Calculated properties

We ran transition-state theory on r2SCAN+rVV10 on the reaction F* + H* → HF(g) (recombinative desorption) at the two atoms of one dimer (Si-F and Ge-H) on otherwise Cl-covered Si(001)-2×1 (2.36 nm² cell) (remark: this method missed its lab check on barriers; the products lie above the transition state) and found that its log10 of the rate constant of crossing the barrier in s⁻¹ (400 °C) is -5.0, its log10 of the rate constant of crossing the barrier in s⁻¹ (600 °C) is -0.8, its log10 of the rate constant of crossing the barrier in s⁻¹ (800 °C) is 1.8 and its log10 of the rate constant of crossing the barrier in s⁻¹ (1000 °C) is 3.7.
We ran transition-state theory on rev-vdW-DF2//r2SCAN+rVV10 on the reaction N-Zr(C5H5)(NMe2)2* + NH3 + NH3 → N-Zr(C5H5)(NH2)(NMe2)* + HNMe2 + NH3 (co-reactant's ligand exchange; following N-H* + ZrCp(NMe2)3 → N-Zr(C5H5)(NMe2)2* + HNMe2; the grafted Zr is bonded to one NH of the surface) on NH2/NH-terminated β-Si3N4(0001) (6.0 and 6.0 nm⁻², respectively) (A_cell = 1.50 nm²) (remark: r2SCAN+rVV10 missed its lab check on barriers; the products lie above the transition state) and found that its log10 of the rate constant of crossing the barrier in s⁻¹ (from the adsorbed state, 100 °C) is 4.0, its log10 of the rate constant of crossing the barrier in s⁻¹ (from the adsorbed state, 200 °C) is 5.6, its log10 of the rate constant of crossing the barrier in s⁻¹ (from the adsorbed state, 300 °C) is 6.6 and its log10 of the rate constant of crossing the barrier in s⁻¹ (from the adsorbed state, 400 °C) is 7.3.
We ran transition-state theory on rev-vdW-DF2//r2SCAN+rVV10 on the reaction Ga(CH3)3(g) + H* → Ga(CH3)2* + CH4(g) (exchange with a surface group; the two bonds swap partners) at a surface Si atom on H-covered Si(111) (in-plane supercell area 1.15 nm²) (remark: not checked against measurements) and found that its log10 of the rate constant of crossing the barrier in s⁻¹ (from the adsorbed state, 800 °C) is 6.4 and its log10 of the rate constant of crossing the barrier in s⁻¹ (from the adsorbed state, 1000 °C) is 7.3.
We ran transition-state theory on HSE06-D3(BJ)//r2SCAN+rVV10 with a CCSD(T) cluster correction on the etch step (*O)SiF(CH3)2 + HF(g) + NH3(g) → *OH + NH3(g) + SiF2(CH3)2(g) (HF breaking the last Si-O back bond, with NH3 as the proton's relay) on single-silanol-terminated (101) surface of α-cristobalite SiO2 with a hydroxyl density of 4.9 nm⁻² (A_cell = 1.63 nm²) (remark: r2SCAN+rVV10 missed its lab check on barriers; a barrierless path may exist; a higher saddle may lie on the way; a proton is already shared or passed in the adsorbed state; the products lie above the transition state) and found that its log10 of the rate constant of crossing the barrier in s⁻¹ (from the adsorbed state, 25 °C) is -3.1, its log10 of the rate constant of crossing the barrier in s⁻¹ (from the adsorbed state, 250 °C) is 3.8 and its log10 of the rate constant of crossing the barrier in s⁻¹ (from the adsorbed state, 600 °C) is 7.5.
We ran transition-state theory on ωB97M-V//r2SCAN+rVV10 on the reaction O-Ti(OtBu)3* + H2O → O-Ti(OH)(OtBu)2* + tBuOH (co-reactant's ligand exchange; following O-H* + Ti(OtBu)4 → O-Ti(OtBu)3* + tBuOH; the grafted Ti is bonded to one O and one OH of the surface) on hydroxylated anatase TiO2(001), with 4.7 terminal OH per nm² (1.28 nm² cell) (remark: r2SCAN+rVV10 missed its lab check on barriers; the products lie above the transition state) and found that its log10 of the rate constant of crossing the barrier in s⁻¹ (from the adsorbed state, 300 °C) is 9.3 and its log10 of the rate constant of crossing the barrier in s⁻¹ (from the adsorbed state, 400 °C) is 9.8.
When the reaction (O)2InMe* + H2O → (O)2In(OH)* + CH4 (co-reactant's ligand exchange; following O-H* + InMe3 → O-InMe2* + CH4 and then O-H* + O-InMe2* → (O)2InMe* + CH4; the grafted In is bonded to three O of the surface) on hydroxylated bixbyite In2O3(111) with 3.4 bridging OH/nm² (in-plane supercell area 1.78 nm²) is calculated with transition-state theory on HSE06-D3(BJ)//r2SCAN+rVV10 (remark: r2SCAN+rVV10 missed its lab check on barriers; the barrier may be largely the molecule's release from another site), the log10 of the rate constant of crossing the barrier in s⁻¹ (from the adsorbed state, 400 °C) is -0.3.
We ran transition-state theory on rev-vdW-DF2//r2SCAN+rVV10 on the etch step (*Ge)2(*GeH)GeH + H2O(g) → (*Ge)2GeH(OH) + *GeH2 (H2O breaking the Ge-Ge dimer bond) on H-terminated Ge(100)-(2×1) (one H per dimer atom) (A_cell = 1.28 nm²) (remark: r2SCAN+rVV10 missed its lab check on barriers) and found that its log10 of the rate constant of crossing the barrier in s⁻¹ (from the adsorbed state, 25 °C) is -8.4 and its log10 of the rate constant of crossing the barrier in s⁻¹ (from the adsorbed state, 250 °C) is 0.2.
We ran transition-state theory on RPBE//r2SCAN+rVV10 on the reaction GaCl2* → GaCl* + Cl* (decomposition of an adsorbed fragment; the group's Cl moves to a surface N atom that is two bonds from its site, and its Ga atom bonds to a surface Ga atom that is three or more bonds from its site) at two bonded surface atoms (Ga-H and N-GaCl2) on otherwise bare GaN(10-10) (in-plane supercell area 1.32 nm²) (remark: r2SCAN+rVV10 missed its lab check on barriers; a higher saddle may lie on the way; a spin crossing wasn't calculated; the surface rearranged as it relaxed) and found that its log10 of the rate constant of crossing the barrier in s⁻¹ (700 °C) is 0.4, its log10 of the rate constant of crossing the barrier in s⁻¹ (900 °C) is 2.6 and its log10 of the rate constant of crossing the barrier in s⁻¹ (1100 °C) is 4.2.